formula & space group & theory & result & measured \\
\hline
NaV2O5 & No. 31 & r²SCAN+U & G-modulus 37.4 GPa; modulus of elasticity 92.1 GPa; Poisson's ratio σ 0.23; density 3.48 g/cm3; bulk modulus of elasticity 37.0 GPa; Ranganathan–Ostoja-Starzewski anisotropy index 2.8 & density = 3.47 g/cm³ (α', X-ray density from lattice constants) \\
Ni2P5O16 & No. 13 & r²SCAN+U & m(Ni) 0.96 Bohr magnetons & - \\
T′-phase Eu2CuO4 & - & DFT-r2SCAN & calculated direct gap Eg^dir 0.44 eV & - \\
Ba2ZrS4 & No. 11 & r²SCAN+rVV10 & mean Ba Bader volume 27.6 Å³; mean Zr Bader volume 14.4 Å³; mean S Bader volume 35.1 Å³ & - \\
Fr2Rh3S4 & Fmmm & r²SCAN+rVV10 & Nv at 300 K 8.5e+19 cm^-3; energy separation to the next valence band of the same spin 0.00 eV; depth of the opposite-spin valence-band top below the VBM 0.74 eV & - \\
NiCoPuO6 & No. 163 & r²SCAN+U & magnetisation μ0M 0.36 T & - \\
La3Zr2TaN6 & No. 12 & DFT-r2SCAN & cell volume per atom 14.2 Å³/atom & - \\
SrLa7Cu3ZnO16 & No. 1 & DFT-r2SCAN & electron mass 9° off the a-axis 0.71 mₑ; electron effective mass me* at 9° to [01−1] 0.78 mₑ & - \\
Ti4Ta2Mo & P-1 & DFT-r2SCAN & C44 35.3 GPa; C55 23.8 GPa; C66 26.1 GPa; C14 -1.7 GPa; C15 3.6 GPa; C16 -6.5 GPa & - \\
SrSn5Te7 & No. 63 & r²SCAN+rVV10 & enthalpy of formation -0.51 eV per atom & - \\
NbFeNiRu & No. 47 & DFT-r2SCAN & avg. Im ε_inter for λ from 800 to 2500 nm 36 & - \\
Ag2CuGaS4 & I-4 & DFT-r2SCAN & free-carrier plasma frequency 2.74 eV; rms band velocity at the Fermi level 2.66 ×10⁵ m/s; ρλ 20.5 ×10⁻¹⁶ Ω m²; plasma frequency along the direction where it is lowest 2.67 eV; Drude plasma energy (maximum over directions) 2.78 eV; product of bulk resistivity and mean free path (ρ0λ) along the optimal axis 19.5 ×10⁻¹⁶ Ω m² & - \\
Cu2ScCrO4 & No. 164 & r²SCAN+U & bulk elastic modulus 161 GPa & - \\
Rb3SbS3 & P213 & r²SCAN+rVV10 & barycentre of the filled part of the S 3p band referenced to the valence band edge Ev -1.22 eV & - \\
BaAg2Se2 & No. 141 & r²SCAN+rVV10 & E_hull 60 meV/atom; cohesive energy 3.78 eV per atom; density 5.89 g/cm3 & - \\
TiNi4Rh & No. 191 & DFT-r2SCAN & free-carrier plasma frequency 3.56 eV; rms band velocity at the Fermi level 2.48 ×10⁵ m/s; ρλ 11.8 ×10⁻¹⁶ Ω m²; plasma frequency along the direction where it is lowest 2.93 eV; Drude plasma energy (maximum over directions) 3.84 eV; product of bulk resistivity and mean free path (ρ0λ) along the optimal axis 10.2 ×10⁻¹⁶ Ω m² & - \\